| Formula | Space group | Theory | Remark | Energy relative to the composition-weighted average of Ca3V2O8 and Mg3V2O8 in their R-3m forms [meV/atom] |
|---|---|---|---|---|
| Ca2MgV2O8 | R-3m, rhombohedral | HSE06 | doubtful: the cell and its end members may not have kept one structure | 55.91 |